We ran r2SCAN+U on CaMnO2Cl [C2/m] and found that its Mn 3d PDOS per atom integrated over occupied states is 4.9, its DOS-weighted average of E − E_VBM over occupied Mn 3d states is -3.31 eV, its O 2p PDOS per atom integrated over occupied states is 5.2, its DOS-weighted average of E − E_VBM over occupied O 2p states is -2.99 eV, its Cl 3p PDOS per atom integrated over occupied states is 5.8 and its DOS-weighted average of E − E_VBM over occupied Cl 3p states is -2.63 eV.

When lithium scandium diphosphate [P21] is calculated with DFT-r2SCAN, the second-order elastic constant C46 is -11.7 GPa.

When RhIrPt2 [I-4m2] is calculated with DFT-r2SCAN, the Im ε_inter at ħω = 0.5 eV is 238, the Im ε_inter at ħω = 0.75 eV is 151, the Im ε_inter at ħω = 1 eV is 73, the Im ε_inter at ħω = 1.25 eV is 50, the Im ε_inter at ħω = 1.5 eV is 41 and the Im ε_inter at ħω = 2 eV is 29.

When RbMnICl2 [P21/m] is calculated with r2SCAN+U+rVV10, the electron effective mass is 9.40 m_e.